Computed values

r²SCAN predicts that LiAl2NbN4 (space group P2/m) has a formation energy per atom of -1.17 eV atom⁻¹.

Boltzmann equation in PET-MAD, on a structure that the potential relaxed and DFT didn't gives Zn2GaPN4 (space group I-42m) (temperature: 300, grain: 20) a mean lattice thermal conductivity κL at 300 K (BTE, machine learning potential) of 52.62 W/m·K, a phonon thermal conductivity in the direction of highest conductivity at 300 K from Boltzmann transport calculations with an ML potential of 54.56 W/m·K, a smallest principal value of the MLIP-based BTE lattice thermal conductivity tensor at 300 K of 48.74 W/m·K, a ratio of maximum to minimum directional lattice thermal conductivity at 300 K from the Boltzmann transport equation with a machine learning interatomic potential of 1.12, an isotropic average of κl at 300 K in the absence of isotopic disorder (MLFF-based Boltzmann transport calculation) of 56.79 W/m·K and an average phonon linewidth-to-frequency ratio at 300 K from the Boltzmann transport equation with a machine-learned interatomic potential of 0.65 %.

r²SCAN+U predicts that Al2CrV3O12 (space group C2/m) has a crystallographic density Dx of 3.84 g/cm^3.

r²SCAN+rVV10 gives HgBi2 (space group P-3m1) a total magnetic moment per atom of 0.00 μB/atom.

r²SCAN gives Ba2AlNbO6 (space group Fm-3m) a formation energy per atom of -3.23 eV atom⁻¹.

r²SCAN+rVV10 gives Ba2Sr2P2O (space group I4/mmm) a total magnetic moment per atom of 0.00 μB/atom.

r²SCAN+rVV10 gives LaB (space group Cmcm) a calculated bandgap energy of 0.00 eV.

r²SCAN gives TaVTc2 (space group Fm-3m) a K0 of 268 GPa.

the RPA on the rivals' mixture (on r²SCAN's orbitals) gives TaNiB (space group Pnma) an energy above the mixture of competing phases (RPA) of -33 meV atom⁻¹.

r²SCAN+rVV10 predicts that Mg2AuAlO4 (space group P2/m) has a calculated bandgap energy of 1.45 eV.

r²SCAN predicts that Mg5ZrTa2N8 (space group C2/m) has a crystallographic density Dx of 6.69 g/cm^3, an energy above the lowest-energy combination of other phases of 36 meV atom⁻¹ and an E_coh per atom of 5.64 eV atom⁻¹.

GGA-PBEsol gives the (10-1) surface of Cr3TcB8 (space group Pm) (no spin) a specific surface energy of 2.55 J/m2.

r²SCAN predicts that Ba6ThO8 (space group Fm-3m) has a shear modulus of elasticity of 37 GPa and a Young's modulus of 94 GPa.

r²SCAN predicts that Ta4CoSi (space group Cmme) has a K0 of 230 GPa.

r²SCAN+rVV10, from the optical spectrum gives Zr2TiS3Cl3 (space group Pmmn) (wavelength: 633, thickness: 10) a Drude plasma energy ħω_p of 3.04 eV.

LDA predicts that MoS2 (space group P6_3/mmc) has a calculated bandgap energy of 0.71 eV.

r²SCAN predicts that Li2HgGeTe4 (space group I-42m) has a total magnetic moment per atom of 0.00 μB/atom.

Boltzmann equation in r²SCAN+rVV10 predicts that ZnAl2SnAs4 (space group I-4) (temperature: 300) has a direction-averaged lattice thermal conductivity κL at 300 K from dispersion-corrected r2SCAN of 22.0 W/m·K, a κ_lat along the lowest-conductivity axis (T = 300 K, BTE, r²SCAN) of 20.12 W/m·K, a κL anisotropy (max/min) at 300 K from the r²SCAN phonon BTE of 1.14, an average phonon linewidth-to-frequency ratio at 300 K from the Boltzmann transport equation with r2SCAN of 0.44 % and an off-diagonal fraction κOD/κL at 300 K (BTE, r2SCAN) of 0.31 %.

r²SCAN predicts that MnFeSi2 (space group P2_1) has a crystallographic density Dx of 6.10 g/cm^3, an energy above the lowest-energy combination of other phases of 33 meV atom⁻¹, an E_coh per atom of 4.61 eV atom⁻¹ and an electronic density of states at the Fermi level N(EF) of 0.43 per eV per atom.

r²SCAN predicts that MnFeNi2B3 (space group Pnma) has a crystallographic density Dx of 7.25 g/cm^3, an E_coh per atom of 5.39 eV atom⁻¹ and an electronic density of states at the Fermi level N(EF) of 0.44 per eV per atom.

r²SCAN predicts that Ba4Ga5AlO12Te (space group I-4) has a total magnetic moment per atom of 0.00 μB/atom.

HSE predicts that Rb3InAs2 (space group Ibam) has a calculated Eg^dir of 1.06 eV.

r²SCAN+rVV10 predicts that Al6Sb4Te3 (space group Cc) has a formation energy per atom of -0.35 eV atom⁻¹.

r²SCAN gives LuBi3O6 (space group P2/c) a K0 of 65 GPa.